Calculated properties

## reaction Ru(EtCp)(dmpd)* → Ru(cyclo[C(CHCH3)CHCHCHCH])(dmpd)* + H* on Ru(0001) precovered with 7.5 O per nm², 1.59 nm² cell, dmpd: 2,4-dimethylpentadienyl
harmonic transition-state theory on RPBE//rev-vdW-DF2 results
remark: the barrier may be too high, as the path starts above the reactants' lowest state; any barrier to entering the layer is left out; may be too fast, as any rise to the separated fragments isn't counted
log10(sr) at 300 °C, with sr the reactive sticking coefficient without blocking by the layer: -18.2

## 3-hexyne adsorbed on Si(100)-(2×1), with one OH and one H on each dimer, and every OH on the same side of the row, coverage 0.85 per nm², reacted: 2 of its C on 1 Si, inserted into a surface bond, and in the surface 1 Si-Si bond opened
rev-vdW-DF2//r²SCAN+rVV10 results
remark: not checked against measurements; other products may be lower
reactive adsorption energy from the gas (negative if exothermic): -1.79 eV

## *Ir(CH2CHCH2)2 + *O → *Ir(CH2CHCH2)(CH2CHCH) + *OH on Ir(111)
optB88-vdW//rev-vdW-DF2 results
remark: this method puts whole depositions too far uphill
ΔE_rxn (species adsorbed separately): -0.04 eV

## In-substituted m-phase Hf0.5Zr0.5O2 (P21/c) with an In cation fraction of 12.5% and a compensating O-vacancy fraction of 3.12%, fully relaxed, single Hf14Zr14In4O62 SQS
DFT (PBEsol) results
remark: not checked against measurements
ΔE relative to the polar Pca2_1 phase: -46.2 meV per formula unit

## α-quartz SiO2(0001) with 9.7 geminal silanols per nm², ordered monolayer of the aminosilane C22H49NSi (O-H* + R-SiMe2(NMe2) → O-SiMe2R* + HNMe2, R = octadecyl), 3.25 molecules per nm², 2 per cell
rev-vdW-DF2 results
remark: this kind of calculation missed its lab check
film thickness from the topmost atom of the uncoated substrate to the topmost atom of the monolayer, ignoring hydrogen: 16.2 angstrom

## (-111)-oriented monoclinic HfO2 after surface hydroxylation (2.3 × 10¹⁴ terminal and 2.3 × 10¹⁴ bridging OH groups/cm²), surface Hf atom (bonded to 6 O, and to 2 O of the adsorbate; 1.6 Å below the adsorbate-free surface's top heavy atom) beside the adsorbed product of the step O-Hf(NEtMe)3* + O3 → O-Hf(NEtMe)2(NMeCHMe-OOOH)* (earlier: Hf(NEtMe)4 binds at O-H and loses NEtMe as HNEtMe), at a coverage of 0.76/nm²
PBEsol ΔSCF on r²SCAN+rVV10 geometries results
remark: its lab check passed, but had no case like this; its calibration, in a metal, may not carry over; the product may have lower forms; less sure for a transition metal in a compound
Hf 4f7/2 core-electron binding energy (CEBE) from the adsorbate-free substrate's vacuum level on a scale anchored to one measured line: 21.21 eV

## rutile SnO2 in P42/mnm, N on O's site next to interstitial H, charge +1, spin 1/2, about Cs symmetry, nucleus: O with 3 Sn at 2.07 to 2.09 Å and 1 H at 2.32 Å, 2.92 Å from the atom with the most spin, mean of 2 alike
r²SCAN on HSE06 geometries results
remark: a lower, rearranged state exists
¹⁷O quadrupolar coupling constant CQ: 6.17 MHz
site spin magnetisation (Voronoi-cell integration): 0.016 electrons

## gas-phase reaction NBr → N + Br
a collision-limit estimate on r²SCAN-D4//PBE0-D3(BJ) results
remark: not checked against measurements
common logarithm of an upper bound on the high-pressure-limit rate constant in s⁻¹ at 200 °C: -11.0
common logarithm of an upper bound on the high-pressure-limit rate constant in s⁻¹ at 300 °C: -6.5
common logarithm of an upper bound on the high-pressure-limit rate constant in s⁻¹ at 400 °C: -3.3

## polar orthorhombic (Pca2_1) HfO2, Ta on 12.5% of cation sites, compensating cation vacancies on 3.12% of cation sites, fully relaxed, single Hf27Ta4O64 SQS
DFT-LDA results
direction-averaged clamped-strain static permittivity: 22.6
εaa(0) at fixed strain, a being the long axis: 20.1
static dielectric tensor component ε22 at constant strain: 25.2
εc at fixed strain (static, polar axis): 22.6

## Mo(110), with half a layer of O in threefold hollows (2×1), surface Mo atom (bonded to 2 O and 10 Mo, and to O of the adsorbate; 1.1 Å below the adsorbate-free surface's top heavy atom) beside intact adsorbed CF3COOH, coverage 0.89 per nm²
RPBE ΔSCF on r²SCAN+rVV10 geometries results
remark: its lab check passed, but had no case like this; at best metastable, as a reacted form is lower
Mo 3d5/2 BE (vs. EF, one-point calibration to experiment): 228.34 eV
Mo 3d5/2 CLS relative to the substrate component: 0.45 eV

## amorphous oxide of Ga and Zn in the atomic ratio 1:5, O atom (bonded to 4 Zn; 2.77 Å from the defect) at interstitial H (charge -1; as H on metal; nearest metals Zn at 1.6 Å, Zn at 1.7 Å, Zn at 3.2 Å, Zn at 3.2 Å and Zn at 3.2 Å)
DFT (r2SCAN) results
remark: such values missed their lab check; a learned potential made the glass; usually not the lowest form at this charge
¹⁷O quadrupole coupling C_Q (eQV_zz/h): 1.77 MHz
asymmetry ηQ of the quadrupole coupling tensor: 0.45

## CH3C(CH)CH(ads) on IrAl(110) with Al/Ir termination
r²SCAN+rVV10//rev-vdW-DF2 results
remark: the same calculation in rev-vdW-DF2 missed its lab check
reaction energy of formation from gaseous CH4 and gaseous H2: 3.90 eV

## gas-phase dissociative electron attachment e⁻ + Ni(CO)(CNMe) → Ni(CO)⁻ + CNMe, CNMe: methyl isocyanide
r²SCAN-D4//ωB97X-D3(BJ) results
remark: not checked against measurements
thermodynamic threshold energy at 0 K: 1.50 eV

## anatase TiO2:Sc (4 Sc replacing Ti, 2 O vacancies, 8-formula-unit cell), lowest-energy configuration found, relaxed to zero stress, space group C2/m
r²SCAN+rVV10 results
remark: not checked against measurements; the anatase cell is partly reconstructed
shortest lattice parameter: 3.550 angstrom
second-longest unit-cell edge: 3.940 angstrom
largest of the lattice constants a, b and c: 10.515 angstrom
formula-unit volume: 35.67 Å^3
largest atomic shift from an ideal position: 1.23 angstrom

## shorted FeCAP made of (111)-oriented Pca21 Hf0.5Zr0.5O2 and (0001)-oriented, molybdenum-terminated MoN electrodes, 6 cation layers thick, ordered alloy, NiAs-type MoN strained to match the film, abrupt interfaces, single domain, polarization relative to cubic fluorite
HSE06 band edges on the r²SCAN+rVV10 line-up results
remark: this method missed its lab check; the electrode is strained by up to 5.4%
electron SBH at the interface on the tail side of the polarization vector: 1.84 eV
electron injection barrier at the electrode to which the polarization points: 1.57 eV
p-type Schottky barrier with polarisation pointing away from the interface: 3.91 eV
hole barrier Φh at the interface with positive bound polarization charge: 4.17 eV

## initially bare anatase TiO2(101), after adsorbing 3.4 HF per nm², 1.16 nm² cell
RPBE//r²SCAN+rVV10 results
remark: a rebuilt layer, which a real surface needn't reach
shift of the vacuum level from the unmodified surface, relative to the potential deep in the slab: 0.15 eV

## dissociative electron ionisation of an isolated AlHCl molecule into AlCl⁺, atomic hydrogen and 2 outgoing electrons
ωB97M-V//ωB97X-D3(BJ) results
remark: not checked against measurements
thermodynamic threshold energy at 0 K: 10.63 eV

## rock-salt-structured MgO with Mg-site Ba substitution (2 in 16 f.u.), one quasi-random cell, stress-free, space group Fmm2, pseudocubic axes a ≤ b ≤ c, single domain at 0 K and fixed strain
DFT (PBEsol) results
remark: the same calculation in r2SCAN+rVV10 missed its lab check; the rock-salt cell is partly reconstructed; r2SCAN+rVV10 misses the rise in permittivity seen in real (Be,Mg)O films
smallest eigenvalue of the static dielectric tensor: 10.6
second-largest principal static dielectric constant: 12.1
largest principal static dielectric constant: 14.6

## oxygen vacancy near the a-SiO2/a-InGaZnO4 interface (model 2), 2.1 Å from interface 2 on the amorphous InGaZnO4 side
hybrid DFT (HSE06) results
remark: one site in one model; a metastable level; the glass itself may hold the carrier; this method missed its lab check
Fermi level above the amorphous InGaZnO4 VBM at which charge states +1 and 0 have equal formation energy: 2.60 eV

## 4H-SiC in P63mc, no. 186, Fe atom occupying a C lattice site, site 2a, first coordination shell 4 × Si, average site–Si distance 1.89 Å
hybrid DFT (HSE06) results
remark: this method missed its lab check on levels
E_ZPL (hole capture, initial charge 0): 1.89 eV
relaxation energy for hole capture in charge state 0: 0.50 eV
average phonon energy for hole capture in charge state 0: 71 meV
lower bound on the electron–phonon coupling strength (Huang–Rhys S) for hole capture at defect charge 0: 7.1
classical hole capture barrier from the configuration coordinate diagram (initial charge 0): 0.95 eV
PL peak position for radiative hole capture by the 0 charge state: 1.39 eV

## Cu_4 cluster adsorbed on Rh(111), not reacted with the substrate
RPBE results
remark: the same calculation in r2SCAN+rVV10 missed its lab check
energy of the heaped or upright form less the flat-lying form: 0.66 eV

## AlH2⁻ formation from gaseous AlH2(PH3) by electron-induced dipolar dissociation with loss of PH3⁺
CCSD(T)//ωB97X-D3(BJ) results
remark: not checked against measurements
thermodynamic threshold energy at 0 K: 9.26 eV

## gas-phase ion-pair formation e⁻ + Ta(NEt2)3 → Ta(NEt2)2⁺ (rearranged) + NEt2⁻ + e⁻
r²SCAN-D4//ωB97X-D3(BJ) results
remark: not checked against measurements; a ground state's spin is unsure
thermodynamic threshold energy at 0 K: 8.21 eV

## zinc-blende GeSi in F-43m, interstitial Au
r²SCAN with HSE06 band edges results
remark: a lower state may be missing
highest stable charge state: 1 e
lowest thermodynamically stable charge state: 0.00 e

## monoclinic (P21/c) ZrO2 with Er on 6.25% of the cation sites and compensating vacancies on 1.56% of the O sites, clamped to the polar phase's (001) plane at 0% biaxial strain, in its own lowest orientation, one quasi-random Zr30Er2O63 cell
r²SCAN+rVV10 results
unit-cell volume per cation site: 35.16 Å^3
half the trace of the in-plane stress tensor (tensile positive): -1.2 GPa

## C11b MoSi2(110) / about 5 Å of melt-quenched TiN / C11b MoSi2(110) junction, lowest total energy among 3 small samples, stack order bottom → top, close-packed rows aligned parallel
RPBE results
remark: the same calculation in r2SCAN missed its lab check; a learned potential made the glass; the film has reacted with the leads
rigid work of separation at the weakest rigid cut: 2.44 J m-2
relaxed W_sep at the weakest rigid cut: 1.64 J m-2
rigid work of separation (between the lower MoSi2 and the TiN): 2.85 J/m²
rigid work of separation (between the TiN and the upper MoSi2): 2.68 J/m²

## gas-phase dissociative electron attachment e⁻ + GeMe2(OMe)2 → GeMe(OMe)2⁻ + CH3
ωB97M-V//ωB97X-D3(BJ) results
remark: not checked against measurements
thermodynamic threshold energy at 0 K: 1.41 eV

## Al in Fm-3m, no. 225, B(i) migration
PBEsol + harmonic transition-state theory on rescaled r²SCAN geometries and vibrations results
remark: the same calculation in r2SCAN missed its lab check on diffusivities
log10 of the diffusion coefficient in m²/s at 100 °C: -17.5
log10 of the diffusion coefficient in m²/s at 400 °C: -12.2
log10 of the diffusion coefficient in m²/s at 800 °C: -9.7
diffusion Ea (local Arrhenius slope, 400 °C): 0.88 eV
log₁₀[D₀/(m² s⁻¹)] at 400 °C: -5.6

## Si3H8* → SiH3SiHSiH3* + H* on the Si-terminated tetragonal MoSi2(112) surface
rev-vdW-DF2 results
remark: not checked against measurements
ΔE_rxn (species adsorbed separately): -1.22 eV

## amorphous oxide of Ga and Zn in the atomic ratio 2:1, O atom (bonded to 2 Ga and 1 Zn; 3.70 Å from the defect) at interstitial H (charge +1; as a hydroxyl; nearest metals Zn at 2.3 Å, Ga at 2.4 Å, Zn at 2.6 Å, Zn at 2.8 Å and Ga at 3.1 Å)
HSE06 on r²SCAN geometries results
remark: such values missed their lab check; a learned potential made the glass
¹⁷O quadrupole coupling C_Q (eQV_zz/h): 5.46 MHz

## initially bare Pt(111), after adsorbing 7.5 I per nm², reaction 1/2 I2(g) → I(surface), 0.80 nm² cell
RPBE//r²SCAN+rVV10 results
remark: r2SCAN+rVV10 missed its lab check; a rebuilt layer, which a real surface needn't reach; r2SCAN+rVV10's magnetism here may be an artefact
average reaction energy from zero to this coverage: -0.65 eV
ΔEr averaged over the coverage interval starting at 5.0 nm⁻² and ending at this coverage: -0.08 eV

## gas-phase dissociation N2H4⁺ → NH2⁺ + NH2, parent molecule: hydrazine
ωB97M-V//ωB97X-D3(BJ) results
remark: not checked against measurements
reaction energy for dissociation at 0 K: 6.03 eV